crystal; symmetry; case; functional; remark; result
Ti2Pt2Pd; P4/mbm; Ir substituting for Pt, 1 in 12; DFT-PBEsol; -; substitution energy 0.23 eV
Sr2Ca2SbBiO; No. 107; (100) face, thickness t = 11.9 Å; DFT (r2SCAN); -; work function 3.09 eV
2H-tungsten disulfide; No. 194; point defect Zn_W, site fraction 1/8; HSE06+D3(BJ); doubtful; net spin moment of the cell 2 μB
Fe2Al3Si (iron aluminum silicide); No. 227; point defect Pt_Fe, site fraction 1/8; mTASK; doubtful; "spin polarisation near the Fermi level 8.03 %; largest spin moment on one atom 1.944 μB"
Ba2ScP2 (barium scandium phosphide); No. 15; point defect C_P, site fraction 1/12; DFT (r2SCAN); -; "lattice constant a 9.661 Å; lattice constant b 12.90 Å; lattice constant c 6.558 Å; mean distance from the doped site to its 2 nearest neighbours 2.157 Å; change in volume per atom -1.941 %"
Ca-Pd-In compound CaPd2In7; No. 139; (100) face, thickness t = 6.9 Å; HSE12; doubtful: it includes the strain energy of another functional's geometry; surface energy 0.78 J/m²
Ti-Pt compound Ti2Pt3; No. 63; -; DFT-PBEsol; -; lowest optical phonon at the zone centre (negative if imaginary) 62.54 cm⁻¹
Fe-Co-Pd compound FeCo3Pd2; No. 164; -; DFT-PBEsol; -; "lattice constant a 2.611 Å; lattice constant c 12.38 Å; density 10.12 g/cm³; mean distance to the nearest neighbour 2.518 Å; shortest distance between two atoms 2.431 Å"
HoCuS2 (holmium copper sulfide); No. 62; -; TASK; not the ground state; largest spin moment on one atom 3.797 μB
Mn2InTaO6 (manganese indium tantalum oxide); No. 146; neutral point defect Ta_In, 40-atom supercell, referenced to the pure elements; vdW-DF2; doubtful: it includes the strain energy of another functional's geometry; defect formation energy -1.97 eV
BaFeRhAs2 (barium iron rhodium arsenide); No. 119; neutral point defect Vac_Fe, cell size N_atoms = 25; PBEsol+DMFT; -; "largest lasting moment of a d shell in the paramagnet 0.446 μB; largest instantaneous moment of a d shell 1.880 μB"
Fe11Co; P-6m2; Al substituting for Fe (site 6 of 6), 9.09% Al; AM05; -; "density of states within about 0.4 eV of the Fermi level 1.502 states/eV per atom; spin polarisation near the Fermi level -21.54 %; net spin moment of the cell 24.68 μB; largest spin moment on one atom 2.497 μB"
Sc2CrPt9; P4/mmm; -; DFT (r2SCAN); -; "density of states within about 0.4 eV of the Fermi level 0.792 states/eV per atom; spin polarisation near the Fermi level 26.26 %; largest spin moment on one atom 3.315 μB"
AgZnTe2 (silver zinc telluride); No. 122; (110) face, thickness t = 8.8 Å; vdW-DF2; doubtful: it includes the strain energy of another functional's geometry; surface energy 0.29 J/m²
Nb-W-Mo compound NbW2Mo; -; (010) thin film, roughly 9 angstroms thick, using the ordered phase's crystallographic axes, outermost molybdenum atoms replaced by vanadium; hybrid DFT (HSE06); -; density of states within about 0.2 eV of the Fermi level 0.565 states/eV per atom
Al2Ga2BAs5; No. 160; neutral point defect B_Ga (site 1 of 2), 40-atom supercell, referenced to the pure elements; hybrid DFT (HSE06); doubtful: it includes the strain energy of another functional's geometry; defect formation energy 1.57 eV